Simulation summary

At the SOGGA level, Ir4Ni in C2/m shows a N(E) within ~0.4 eV of EF of 1.151 states/eV per atom, a degree of spin polarisation around EF of -1.74 % and a largest single-site spin moment (m_max) of 0.073 μ_B.

At the DFT-LDA level, the (110) surface of Mg2Rh in Cmcm (12.4 Å film) (remark: doubtful: it includes the strain energy of another functional's geometry) shows a surface formation energy of 1.5 J/m².

At the DFT-LDA level, MnBiO4 in I4_1/amd shows a largest single-site spin moment (m_max) of 1.763 μ_B.

According to HSE06 hybrid DFT, the (11-20) surface of CsAuF6 in R-3m (4.0 Å film) has a surface formation energy of 0.1 J/m².

According to DFT (PBEsol), NaLiMgCoF6 in R3 has a formation energy per atom of -2.7 eV atom⁻¹.

According to r2SCAN meta-GGA, a Sn-on-C substitution (site 1 of 3) in Ge7Si4C3 in Cm (site fraction 1/9) has a N(E) within ~0.4 eV of EF of 0.056 states/eV per atom.

According to DFT (PBEsol), Pt2B in Pnnm has a Debye temperature ΘD from the average sound velocity of 271.8 K.

According to DFT (PBEsol), Au4Sn2Bi3 in C2/m has an atomic volume of 24 Å³/atom.